Within HISS, an interstitial F atom complexed with an interstitial H atom in m-hafnium(IV) oxide (total magnetic moment 1 μB for q = +1 and 0 μB for q = 0) (remark: such values missed their lab check) is found to have a classical (Franck-Condon) emission energy for radiative electron capture at charge +1 of 3.34 eV.